Calculated properties

At the r2SCAN+rVV10 level, the reaction Hf(NMe2)4 → C8H23HfN4* + H* (by C-H scission; Hf(NMe2)4 = tetrakis(dimethylamido)hafnium) at a full inhibitor layer of hexafluoroacetylacetone (enol) (bound by Hhfac → C5HO2F6* + ½ H2; 2.0 per nm²), less one molecule per cell, on clean (110) facet of W (1.48 nm² cell) shows an interatomic distance between the reacting carbon and hydrogen atoms at the transition state of 1.21 Å, an interatomic distance between the reacting hydrogen and tungsten atoms at the transition state of 1.91 Å and an interatomic distance between the reacting carbon and tungsten atoms at the transition state of 2.54 Å.

At the r2SCAN+rVV10 level, the reaction HfCp(OMe)3 → C8H13HfO3* + H* (by C-H scission; HfCp(OMe)3 = (cyclopentadienyl)trimethoxohafnium) at a full inhibitor layer of (dimethylamino)trimethylsilane (bound by SiMe3(NMe2) → SiC5H14N* + ½ H2; 1.9 per nm²), less one molecule per cell, on clean (0001) facet of Ru (1.57 nm² cell) (remark: an unconfirmed saddle) shows an interatomic distance between the reacting carbon and hydrogen atoms at the transition state of 1.49 Å, an interatomic distance between the reacting hydrogen and ruthenium atoms at the transition state of 1.65 Å and an interatomic distance between the reacting carbon and ruthenium atoms at the transition state of 2.14 Å.